{"formula": "Os3As2S4", "sg": "P21", "xc": "HSE06", "computed E_gap [eV]": 1.0}